Computed values

- MoPd2NiGe2 [P-4m2], -1.6% biaxial strain in the (100) plane: r2SCAN meta-GGA theoretical electronic band gap 0.00 eV